First-principles data

4H-silicon carbide, niobium incorporated on the silicon sublattice (Nb_Si), Si_k site, net magnetic moment 0 μB when the charge is +1 and 1 μB when it is 0 by HSE06 (remark: from an extrapolated curve; such barriers missed their lab check, and real ones can be far lower) => classical electron capture barrier at charge +1 from the configuration coordinate diagram 0.48 eV
a-GaZnO (Ga:Zn = 1:2), Zn atom (bonded to 4 O; 3.61 Å from the defect) at interstitial H (charge -1; as a hydroxyl; nearest metals Zn at 2.5 Å, Zn at 2.7 Å, Zn at 2.8 Å, Ga at 2.9 Å and Ga at 3.0 Å) by LAK on r2SCAN geometries (remark: such values missed their lab check; a learned potential made the glass; it may ionize in a larger cell; metals trap two of the electrons, and in HSE06 such forms are almost never as stable as charge +1) => ⁶⁷Zn quadrupolar coupling constant C_Q -17.9 MHz
tetragonal copper dialuminide (space group I4/mcm, tetragonal), self-supporting film (orientation (100), thickness 1.7 nm), 17-layer slab, Al-terminated on both sides, outermost Al–Al interlayer spacing 1.09 Å before relaxation, transport along [001] at 300 K by r²SCAN (remark: not checked against measurements) => ballistic conductance divided by width (Gb/W) 19.5 G₀/nm, G_ballistic/A 0.888 ×10¹⁵ S/m², (G_bal/A)/(G_bal/A)_bulk 0.797, (σ/τ)/(σ/τ)_bulk at equal constant τ 0.655
Cl-covered Si(001)-2×1, with one P atom just under the site, reaction GeH4(g) + Cl* → H* + GeH3Cl(g) (exchange with a surface group; the two bonds swap partners) at a surface Si atom, 2.36 nm² cell by RPBE//r2SCAN+rVV10 (remark: not checked against measurements; a lower path may exist; includes a rearrangement after desorption) => overall reaction barrier, maximum energy rise from any state to a subsequent state, including product desorption 1.96 eV
a-InGaO (In:Ga = 2:1), In atom (neighbours O at 2.07, 2.13, 2.19, 2.20 and 2.25 Å; H at 1.85 Å; nearest metal In at 3.13 Å; 1.85 Å from the defect) at interstitial H (charge -1; as H on metal; nearest metals In at 1.9 Å, Ga at 2.4 Å, In at 2.6 Å, Ga at 2.9 Å and In at 3.0 Å) by r2SCAN ΔSCF (remark: not checked against measurements; a learned potential made the glass; usually not the lowest form at this charge; without the cell's charged background, about 0.2 eV higher per unit of positive charge) => In 3d BE shift vs. mean In BE of the defect-free film -0.68 eV
clean Si0.75Ge0.25(001)-2×1, band of the symmetric stretch of H bonded to two Si (one mode per cell) at the reacting site after the step Si2H6(g) → Si2H5* + H* (at the two atoms of one dimer (bare Si and bare Si)), 2.4 nm² cell by r2SCAN+rVV10 (remark: the product may have lower forms) => band composition (share of the assigned motion) 70 %
NH₂ on Si(110) terminated by one H atom per surface Si atom, intact molecule, surface coverage 0.80 nm^-2 by r2SCAN+rVV10 (remark: at best metastable, as a reacted form is lower in r2SCAN+rVV10; a bond of the surface opens) => d_min(N_ads-Si_surf) 1.78 Å, largest-magnitude change in N-H bond length on adsorption (signed) -0.008 Å
single-silanol-terminated (101) surface of α-cristobalite SiO₂ with a hydroxyl density of 4.9 nm⁻², etch step (*O)3SiCl + H2O(g) → (*O)3Si(OH) + HCl(g) (H2O replacing Cl), 1.63 nm² slab model by r2SCAN+rVV10 (remark: charges from the smooth valence density) => atoms-in-molecules charge on the reacting silicon atom in the transition structure 3.22 e, atoms-in-molecules charge on the reacting chlorine atom in the transition structure -0.75 e, atoms-in-molecules charge on the reacting oxygen atom in the transition structure -1.48 e, atoms-in-molecules charge on the reacting hydrogen atom in the transition structure 0.71 e